Calculated properties

Compound & System & Method & ⁶⁷Zn quadrupolar coupling constant C_Q [MHz] & η & Integrated spin magnetization in the atom's Voronoi volume [electrons] & Atomic s spin population ρ_s (PAW sphere) [electrons] & net p-electron spin within the atom's projector augmented-wave sphere [electrons] & Integrated d spin density inside the atomic PAW sphere [electrons] \\
\hline
B4 ZnO & V_Zn–In_Zn complex, charge +1, spin 1, about Cs symmetry, nucleus: Zn with 4 O at 1.94 to 2.00 Å, 2.0 Å from the atom with the most spin, mean of 2 alike, the lower in isotropic coupling's size of 2 such & HSE06 & 16.9 & 0.37 & 0.005 & -0.005 & -0.007 & 0.016 \\